First-principles data

crystal; space group; method; E_form [eV/atom]
rhombohedral BiAlO3; R3c; DFT-PBEsol; -2.16